DFT results

H at the Σ7 symmetric tilt grain boundary with [0001] tilt axis and (21-30) boundary plane in hcp Ru, solute coverage of one atom per 0.61 nm²
functional: RPBE
remark: the same calculation in r2SCAN missed its lab check
segregation energy from an interstitial site in bulk Ru (negative if bound) (most stable site): -0.27 eV